Computed values

1. FeMnAs4 (P2/m): r2SCAN (remark: doubtful: it relaxed to a cell whose proportions differ from the given one's by over 8%) density of states within about 0.4 eV of the Fermi energy 0.289 states/eV per atom, spin polarization around the Fermi energy -7.69 %, maximum spin magnetic moment on a single atom 3.126 Bohr magnetons